Computed values

When Al2SnN (P63/mmc) is calculated with DFT-PBEsol, the E_form is -0.26 eV per atom. We ran WC on YCuSTe (P2₁/c, no. 14) (remark: doubtful: it includes the strain energy of another functional's geometry) and found that its E_form is -1.25 eV per atom. When TiTaRh₅Pt (Pmm2, no. 25) is calculated with PET-OMat-S (machine-learned potential) (remark: without LO-TO splitting), the ω_max(Γ) is 228 cm^-1. We ran r²SCAN+D3(BJ) on HfTiTe₄ (C2/m, no. 12) and found that its volume is 28.9 A^3/atom. When TaTi₆ (I4/mmm, no. 139) is calculated with DFT-r2SCAN, the crystal density is 6.413 g/cm³, the mean NN distance is 2.818 angstrom, the a is 3.398 angstrom, the length of lattice vector c is 21.00 angstrom and the ⟨dNN⟩ (Ti site, 8-fold coordination) is 2.836 angstrom. As measured, ZnS (F-43m) has a formation enthalpy of -205.98 kJ/mol (298 K, more stable of two crystalline forms). When ZnS (P4₂/mnm, no. 136) is calculated with DFT-r2SCAN, the E_form is -0.93 eV per atom. When thiourea (CH4N2S) (Pnma) (at 8 GPa) is calculated with HSE06+BSE, the real part of the complex refractive index at 589 nm with excitonic effects is 2.250. When Sc₂TiZnN (P4/mmm, no. 123) (-1.5% axial strain in the [001] direction) is calculated with DFT-r2SCAN, the a is 4.382 angstrom, the length of lattice vector c is 4.079 angstrom, the crystal density is 4.605 g/cm³, the mean NN distance is 2.291 angstrom, the minimum first-shell distance around Ti is 2.039 angstrom and the distance from Ti to its farthest first-shell neighbor is 2.039 angstrom. We ran r²SCAN+D3(BJ) on BaLi4Sb2 (R-3m) (+4.5% shear strain between [0001] and [11-20]) and found that its computed minimum direct band gap is 1.469 eV. When PbGe₃Se₂Te₂ (Fmm2, no. 42) is calculated with DFT-HSE06, the computed energy gap is 0.61 eV. When Hf₂NbC₂N (Imm2, no. 44) is calculated with MS-PBEl (remark: doubtful: it includes the strain energy of another functional's geometry), the E_form is -1.10 eV per atom. We ran SCAN on NaIn2Br3 (C2/c) (C2 order with 56% unlike pairs) (remark: doubtful: it includes the strain energy of another functional's geometry) and found that its E_form is -1.14 eV per atom. We ran DFT-HSE06 on TaPd (P4/nmm, no. 129) (+1% axial strain in the [100] direction) and found that its computed energy gap is 0.00 eV. When NaLiZnTe₂ (P3m1, no. 156) (+1.5% (0001) biaxial strain) is calculated with GLLB-SC, the hole conductivity effective mass (directional harmonic mean) is 0.437 m0. When PbBi₂HfO₆ (R3, no. 146) (lattice parameters set to CaBi₂HfO₆ values) is calculated with r²SCANh, the computed energy gap is 3.09 eV. We ran DFT-HSE06 on K₂NaTa₃O₉ (P3̄m1, no. 164) and found that its computed energy gap is 3.57 eV.